DFT results

Formula; Symmetry; System; Theory; Result; lab value
Ti₆Ga₂N; P3̄m1; double counting: fixed, bands: r2scan, kelvin: 600; r²SCAN+DMFT at 600 K with a fixed double counting, paramagnetic; "paramagnet's gap by DMFT 0.0 eV; mass enhancement by DMFT 1.26; electronic heat capacity coefficient γ by DMFT, per formula unit 24.8 mJ/(mol K²); lasting local moment by DMFT 0.21 μB; instantaneous local moment by DMFT 1.597 μB"; -
tetragonal perovskite PbVO₃; -; (100) face; DFT-r2SCAN; surface energy 0.78 J/m2; -
BeCdGe₂P₄; I4̄; -; AFQMC on cohesion (with the RPA's size correction); "cohesive energy by AFQMC 3.566 eV per atom; share of the cohesive energy that comes from correlation 49 %"; -
SiAs4Se8; P-4; -; DFT-HSE06; computed least direct gap 2.02 eV; -
Y2MnS4; Cmc21; -; DFT-HSE06; volume 21.6 Å³/atom; -
ζ-dimanganese nitride; Pbcn; -; DFT-r2SCAN; lead of the best altermagnetic order over the best other -35.7 meV per magnetic atom; -
NaMnO2; Pmmn; -; r²SCAN+U; formation energy -2.05 eV/atom; -
Sc₃CrC₄; Immm; -; DFT-r2SCAN; formation energy -0.55 eV/atom; -
ordered CdW₀.₅Mo₀.₅O₄; I4̄; -; G₀W₀@r²SCAN; computed excess of the least direct gap over the band gap by G0W0, before the exciton 0.05 eV; -
ordered CdSiAs₀.₅P₁.₅; C2; -; DFT-r2SCAN; bulk modulus 79 GPa; -
chalcopyrite ZnSnP2; I-42d; (101) surface; r²SCAN+rVV10; surface energy 0.94 J/m2; -
rhombohedral lanthanum ferrite; -; -; r²SCAN+U; "density 6.63 g/cm³; energy above competing phases 6 meV/atom"; LaFeO3 (orthorhombic, Pnma): density 6.63 g/cm³